{"compound": "amorphous oxide with a metal composition of In:Ga:Zn = 2:1:3", "system": "O atom (bonded to 3 Zn; 3.04 Å from the defect) at interstitial H (charge -1; as a hydroxyl; nearest metals Zn at 2.1 Å, Zn at 2.3 Å, Zn at 2.4 Å, In at 2.5 Å and In at 2.7 Å)", "method": "HSE06 on r2SCAN geometries", "remark": "such values missed their lab check; a learned potential made the glass; the structure isn't a minimum in HSE06; metals trap two of the electrons, and in HSE06 such forms are almost never as stable as charge +1; includes a lasting rearrangement of the glass", "¹⁷O quadrupole coupling C_Q (eQV_zz/h) [MHz]": 4.90}
{"compound": "amorphous gallium-zinc oxide (2:1 Ga:Zn)", "system": "O atom (bonded to 2 Ga and 1 Zn; 3.08 Å from the defect) at interstitial H (charge -1; as H on metal; nearest metals Ga at 1.6 Å, Ga at 2.7 Å, Zn at 2.8 Å, Zn at 3.0 Å and Ga at 3.0 Å)", "method": "LAK on r2SCAN geometries", "remark": "such values missed their lab check; a learned potential made the glass; usually not the lowest form at this charge; includes a lasting rearrangement of the glass", "¹⁷O quadrupole coupling C_Q (eQV_zz/h) [MHz]": 4.91}
{"compound": "amorphous indium-gallium oxide (1:5 In:Ga)", "system": "O atom (bonded to 1 In and 2 Ga at 1.85 to 2.16 Å), pristine structure from quench run 6", "method": "r2SCAN meta-GGA", "remark": "such values missed their lab check; a learned potential made the glass", "¹⁷O quadrupole coupling C_Q (eQV_zz/h) [MHz]": 5.49, "EFG asymmetry parameter η": 0.37}
{"compound": "amorphous gallium-zinc oxide (1:2 Ga:Zn)", "system": "O atom (bonded to 4 Zn; 2.86 Å from the defect) at interstitial H (charge -1; as a hydroxyl; nearest metals Zn at 2.4 Å, Zn at 2.4 Å, Ga at 2.5 Å, Zn at 2.9 Å and Zn at 3.1 Å)", "method": "LAK on r2SCAN geometries", "remark": "such values missed their lab check; a learned potential made the glass; metals trap two of the electrons, and in HSE06 such forms are almost never as stable as charge +1; includes a lasting rearrangement of the glass", "¹⁷O quadrupole coupling C_Q (eQV_zz/h) [MHz]": -1.25}
{"compound": "amorphous oxide with a metal composition of In:Ga:Zn = 1:3:2", "system": "O atom (neighbours Ga at 1.81 Å (which has 5 O), Zn at 1.87 Å (5 O), Zn at 2.01 Å (4 O); 3.03 Å from the defect) at an O vacancy holding one H (charge +1; as H on metal; the missing O was bonded to 3 Ga; nearest metals Ga at 1.8 Å, Ga at 1.8 Å, Ga at 3.3 Å, Ga at 3.4 Å and Ga at 3.4 Å)", "method": "r2SCAN meta-GGA", "remark": "such values missed their lab check; a learned potential made the glass", "¹⁷O quadrupole coupling C_Q (eQV_zz/h) [MHz]": -2.67, "EFG asymmetry parameter η": 0.62}
{"compound": "amorphous oxide with a metal composition of In:Ga:Zn = 3:2:1", "system": "O atom (bonded to 3 In; 2.97 Å from the defect) at an O vacancy (charge +2; the missing O was bonded to 3 In and 1 Zn; nearest metals In at 2.3 Å, In at 2.3 Å, Zn at 2.5 Å, In at 2.5 Å and Ga at 3.4 Å)", "method": "HSE06 on r2SCAN geometries", "remark": "such values missed their lab check; a learned potential made the glass; includes a lasting rearrangement of the glass; the sign means little, as η is near 1", "¹⁷O quadrupole coupling C_Q (eQV_zz/h) [MHz]": -4.26}
{"compound": "amorphous In-Ga-Zn oxide (In:Ga:Zn = 10:1:1)", "system": "O atom (bonded to 3 In; to 4 In without the defect; 3.59 Å from the defect) at an O vacancy with one H 2.5 Å away (charge -1; as H on metal; the missing O was bonded to 3 In and 1 Ga; the metals nearest to the vacant site are Ga at 1.6 Å, In at 2.1 Å, In at 2.2 Å, In at 2.4 Å and In at 3.6 Å)", "method": "LAK on r2SCAN geometries", "remark": "such values missed their lab check; a learned potential made the glass; the structure isn't a minimum in HSE06; metals trap two of the electrons, and in HSE06 such forms are almost never as stable as charge +1; the sign means little, as η is near 1", "¹⁷O quadrupole coupling C_Q (eQV_zz/h) [MHz]": 0.96}
{"compound": "amorphous In-Ga oxide (In:Ga = 2:1)", "system": "O atom (bonded to 2 In and 2 Ga; 3.95 Å from the defect) at an O vacancy (charge 0; the missing O was bonded to 1 In and 2 Ga; nearest metals Ga at 1.5 Å, In at 2.1 Å, Ga at 2.1 Å, In at 3.0 Å and In at 3.5 Å)", "method": "HSE06 on r2SCAN geometries", "remark": "such values missed their lab check; a learned potential made the glass", "¹⁷O quadrupole coupling C_Q (eQV_zz/h) [MHz]": -2.44}
{"compound": "amorphous In-Ga-Zn oxide (In:Ga:Zn = 2:3:1)", "system": "O atom (bonded to 2 In and 1 Ga; 2.79 Å from the defect) at interstitial H (charge -1; as H on metal; nearest metals In at 1.9 Å, In at 2.0 Å, Ga at 2.7 Å, In at 3.1 Å and Zn at 3.2 Å)", "method": "LAK on r2SCAN geometries", "remark": "such values missed their lab check; a learned potential made the glass; usually not the lowest form at this charge; includes a lasting rearrangement of the glass", "¹⁷O quadrupole coupling C_Q (eQV_zz/h) [MHz]": 4.92}
{"compound": "amorphous indium-zinc oxide (1:2 In:Zn)", "system": "O atom (bonded to 1 In and 3 Zn; 2.82 Å from the defect) at an O vacancy holding one H (charge +1; as H on metal; the missing O was bonded to 2 In and 1 Zn; nearest metals Zn at 1.8 Å, In at 2.0 Å, In at 2.3 Å, In at 3.2 Å and Zn at 3.5 Å)", "method": "HSE06 on r2SCAN geometries", "remark": "such values missed their lab check; a learned potential made the glass", "¹⁷O quadrupole coupling C_Q (eQV_zz/h) [MHz]": -1.22}
{"compound": "amorphous Ga-Zn oxide (Ga:Zn = 1:1)", "system": "O atom (bonded to 3 Ga at 1.89 Å), defect-free, quenched sample 5", "method": "r2SCAN meta-GGA", "remark": "such values missed their lab check; a learned potential made the glass", "¹⁷O quadrupole coupling C_Q (eQV_zz/h) [MHz]": 4.73, "EFG asymmetry parameter η": 0.26}
{"compound": "amorphous gallium-zinc oxide (1:5 Ga:Zn)", "system": "O atom (bonded to 1 Ga and 2 Zn; 1.67 Å from the defect) at interstitial H (charge +1; as a hydroxyl; nearest metals Zn at 2.5 Å, Ga at 2.5 Å, Zn at 2.5 Å, Zn at 2.6 Å and Zn at 2.7 Å)", "method": "LAK on r2SCAN geometries", "remark": "such values missed their lab check; a learned potential made the glass", "¹⁷O quadrupole coupling C_Q (eQV_zz/h) [MHz]": 4.09}
{"compound": "amorphous oxide with a metal composition of In:Ga:Zn = 4:1:1", "system": "O atom (bonded to 4 In; 2.88 Å from the defect) at an O vacancy (charge +2; the missing O was bonded to 4 In; nearest metals In at 2.0 Å, In at 2.6 Å, In at 2.6 Å, In at 2.7 Å and In at 3.6 Å)", "method": "r2SCAN meta-GGA", "remark": "such values missed their lab check; a learned potential made the glass; includes a lasting rearrangement of the glass", "¹⁷O quadrupole coupling C_Q (eQV_zz/h) [MHz]": -3.95, "EFG asymmetry parameter η": 0.53}
{"compound": "amorphous indium-zinc oxide (2:1 In:Zn)", "system": "O atom (bonded to 1 In and 2 Zn; 1.99 Å from the defect) at interstitial H (charge -1; as a hydroxyl; nearest metals Zn at 2.4 Å, Zn at 2.6 Å, In at 2.7 Å, In at 2.8 Å and In at 2.8 Å)", "method": "HSE06 on r2SCAN geometries", "remark": "such values missed their lab check; a learned potential made the glass; it may ionize in a larger cell; metals trap two of the electrons, and in HSE06 such forms are almost never as stable as charge +1", "¹⁷O quadrupole coupling C_Q (eQV_zz/h) [MHz]": -5.36}
{"compound": "amorphous oxide with a metal composition of In:Ga:Zn = 2:1:2", "system": "O atom (neighbours In at 2.09 Å (which has 4 O), In at 2.12 Å (5 O), Zn at 2.17 Å (4 O), In at 2.18 Å (5 O); 2.32 Å from the defect) at an O vacancy (charge +2; the missing O was bonded to 2 In, 1 Ga and 1 Zn; nearest metals Ga at 2.1 Å, Zn at 2.4 Å, In at 2.4 Å, In at 2.7 Å and Ga at 3.0 Å)", "method": "r2SCAN meta-GGA", "remark": "such values missed their lab check; a learned potential made the glass; includes a lasting rearrangement of the glass", "¹⁷O quadrupole coupling C_Q (eQV_zz/h) [MHz]": 1.49, "EFG asymmetry parameter η": 0.61}
{"compound": "amorphous indium-gallium oxide (1:1 In:Ga)", "system": "O atom (bonded to 2 In and 1 Ga; 3.66 Å from the defect) at an O vacancy (charge +2; the missing O was bonded to 1 In and 2 Ga; nearest metals Ga at 2.2 Å, Ga at 2.3 Å, In at 2.5 Å, Ga at 2.8 Å and Ga at 3.6 Å)", "method": "HSE06 on r2SCAN geometries", "remark": "such values missed their lab check; a learned potential made the glass", "¹⁷O quadrupole coupling C_Q (eQV_zz/h) [MHz]": 5.00}
{"compound": "amorphous oxide with a metal composition of In:Ga:Zn = 1:3:6", "system": "O atom (of a hydroxyl; neighbours Zn at 1.96 Å (which has 4 O), In at 2.03 Å (4 O); H at 0.993 Å; 0.99 Å from the defect) at interstitial H (charge +1; as a hydroxyl; nearest metals Zn at 2.5 Å, Ga at 2.7 Å, In at 2.8 Å, Zn at 3.0 Å and Zn at 3.1 Å)", "method": "HSE06 on r2SCAN geometries", "remark": "such values missed their lab check; a learned potential made the glass", "¹⁷O quadrupole coupling C_Q (eQV_zz/h) [MHz]": 7.14, "EFG asymmetry parameter η": 0.71}
{"compound": "amorphous oxide with a metal composition of In:Ga:Zn = 3:1:1", "system": "O atom (bonded to 3 In and 1 Zn; 2.78 Å from the defect) at interstitial H (charge -1; as H on metal; nearest metals Zn at 1.9 Å, In at 1.9 Å, In at 2.1 Å, In at 3.1 Å and In at 3.2 Å)", "method": "r2SCAN meta-GGA", "remark": "such values missed their lab check; a learned potential made the glass; usually not the lowest form at this charge; includes a lasting rearrangement of the glass", "¹⁷O quadrupole coupling C_Q (eQV_zz/h) [MHz]": -1.57, "EFG asymmetry parameter η": 0.79}
{"compound": "amorphous indium-gallium oxide (3:1 In:Ga)", "system": "O atom (bonded to 3 In and 1 Ga at 1.91 to 2.52 Å), pristine structure from quench run 8", "method": "HSE06 on r2SCAN geometries", "remark": "such values missed their lab check; a learned potential made the glass", "¹⁷O quadrupole coupling C_Q (eQV_zz/h) [MHz]": -1.93}
{"compound": "amorphous oxide with a metal composition of In:Ga:Zn = 1:2:1", "system": "O atom (bonded to 1 Ga and 2 Zn; to 1 In, 1 Ga and 2 Zn without the defect; 3.24 Å from the defect) at interstitial H (charge -1; as a hydroxyl; nearest metals Ga at 2.4 Å, Zn at 2.6 Å, In at 3.0 Å, Ga at 3.1 Å and Ga at 3.5 Å)", "method": "r2SCAN meta-GGA", "remark": "such values missed their lab check; a learned potential made the glass; it may ionize in a larger cell; metals trap two of the electrons, and in HSE06 such forms are almost never as stable as charge +1", "¹⁷O quadrupole coupling C_Q (eQV_zz/h) [MHz]": 5.71, "EFG asymmetry parameter η": 0.11}
{"compound": "amorphous indium-zinc oxide (5:1 In:Zn)", "system": "O atom (bonded to 4 In; 3.11 Å from the defect) at interstitial H (charge +1; as a hydroxyl; nearest metals Zn at 2.4 Å, In at 2.6 Å, Zn at 2.7 Å, In at 2.7 Å and In at 2.8 Å)", "method": "LAK on r2SCAN geometries", "remark": "such values missed their lab check; a learned potential made the glass", "¹⁷O quadrupole coupling C_Q (eQV_zz/h) [MHz]": 3.35}
{"compound": "amorphous oxide with a metal composition of In:Ga:Zn = 4:2:3", "system": "O atom (bonded to 1 In, 1 Ga and 1 Zn; 2.35 Å from the defect) at interstitial H (charge -1; as a hydroxyl; nearest metals Zn at 2.4 Å, In at 2.7 Å, In at 2.8 Å, In at 2.8 Å and Ga at 3.4 Å)", "method": "LAK on r2SCAN geometries", "remark": "such values missed their lab check; a learned potential made the glass; it may ionize in a larger cell; metals trap two of the electrons, and in HSE06 such forms are almost never as stable as charge +1; includes a lasting rearrangement of the glass", "¹⁷O quadrupole coupling C_Q (eQV_zz/h) [MHz]": 4.09}
{"compound": "amorphous indium-gallium oxide (1:2 In:Ga)", "system": "O atom (bonded to 2 In and 1 Ga; 3.87 Å from the defect) at an O vacancy (charge 0; the missing O was bonded to 3 Ga; nearest metals Ga at 1.6 Å, Ga at 2.0 Å, Ga at 2.1 Å, In at 3.3 Å and Ga at 3.4 Å)", "method": "LAK on r2SCAN geometries", "remark": "such values missed their lab check; a learned potential made the glass; includes a lasting rearrangement of the glass; the sign means little, as η is near 1", "¹⁷O quadrupole coupling C_Q (eQV_zz/h) [MHz]": 3.80}
{"compound": "amorphous indium-zinc oxide (1:1 In:Zn)", "system": "O atom (bonded to 3 In and 1 Zn; 3.04 Å from the defect) at interstitial H (charge +1; as a hydroxyl; nearest metals In at 2.6 Å, In at 2.7 Å, In at 2.7 Å, In at 2.8 Å and In at 2.9 Å)", "method": "HSE06 on r2SCAN geometries", "remark": "such values missed their lab check; a learned potential made the glass", "¹⁷O quadrupole coupling C_Q (eQV_zz/h) [MHz]": 4.50}
{"compound": "amorphous oxide with a metal composition of In:Ga:Zn = 1:4:1", "system": "O atom (bonded to 2 Ga and 1 Zn; 3.56 Å from the defect) at interstitial H (charge +1; as a hydroxyl; nearest metals Zn at 2.5 Å, Ga at 2.5 Å, Ga at 2.6 Å, Zn at 2.6 Å and Ga at 2.7 Å)", "method": "HSE06 on r2SCAN geometries", "remark": "such values missed their lab check; a learned potential made the glass", "¹⁷O quadrupole coupling C_Q (eQV_zz/h) [MHz]": 6.48}
{"compound": "amorphous indium-zinc oxide (1:5 In:Zn)", "system": "O atom (bonded to 2 In and 2 Zn at 1.97 to 2.31 Å), pristine structure from quench run 3", "method": "HSE06 on r2SCAN geometries", "remark": "such values missed their lab check; a learned potential made the glass", "¹⁷O quadrupole coupling C_Q (eQV_zz/h) [MHz]": 3.16}
{"compound": "amorphous oxide with a metal composition of In:Ga:Zn = 5:1:6", "system": "O atom (bonded to 2 In and 2 Zn at 1.98 to 2.35 Å), pristine structure from quench run 7", "method": "HSE06 on r2SCAN geometries", "remark": "such values missed their lab check; a learned potential made the glass", "¹⁷O quadrupole coupling C_Q (eQV_zz/h) [MHz]": 2.37}
{"compound": "amorphous gallium-zinc oxide (5:1 Ga:Zn)", "system": "O atom (bonded to 3 Ga at 1.89 to 1.92 Å) (the lower in coupling of 2 such), pristine structure from quench run 5", "method": "HSE06 on r2SCAN geometries", "remark": "such values missed their lab check; a learned potential made the glass", "¹⁷O quadrupole coupling C_Q (eQV_zz/h) [MHz]": 4.54}